First-principles data

According to r²SCAN+rVV10, Y4TeS5 [#5] has a volume of 26.7 Å3/atom.

At the DFT-r2SCAN level, LaRu2B2 [Fddd] shows a formation energy per atom of -0.60 eV/atom.